HSE12s run on YMg4Ca5 (P4/mmm), (101) face, 3.8 Å film finished: electronic density of states near the Fermi level (within about 0.2 eV) = 0.891 states/eV per atom
HSE06 hybrid DFT run on TlHf2C (P63/mmc), (10-10) face, 5.7 Å film finished: electronic density of states near the Fermi level (within about 0.2 eV) = 0.541 states/eV per atom
MS-B86bl run on Al3Cu2 (P-3m1) finished: electronic density of states near the Fermi level (within about 0.2 eV) = 0.243 states/eV per atom
r2SCAN meta-GGA run on Ag4La5 (C2/m), (010) face, 8.0 Å film finished: electron work function = 2.9 eV
DFT (PBEsol) run on TlBeCl3 (C2/m), (110) face, 13.5 Å film finished: IP = 6.8 eV
r2SCAN+rVV10 run on ZrTe3 (P21/m) finished: electronic density of states near the Fermi level (within about 0.4 eV) = 0.273 states/eV per atom
HSE12+SOC run on OsMgO4 (Cmmm) finished: computed energy band gap = 2.3 eV
MS0 run on HfZr2CN2 (I4/mmm), (110) surface, 11.4 Å film finished: electronic density of states near the Fermi level (within about 0.2 eV) = 0.255 states/eV per atom